First-principles data

Compound & Space group & Case & Theory & Remark & Length of the most stretched Ni–Ni bond at 27.5% tensile strain [angstrom] & Length of the most stretched Ni–Ni bond at 30% tensile strain [angstrom] \\
\hline
trinickel aluminide (Ni3Al) & Pm-3m, #221 & L12 structure, in tension along [111], other stresses relaxed & DFT (PBEsol) & past the first instability in PBEsol & 2.945 & 2.989 \\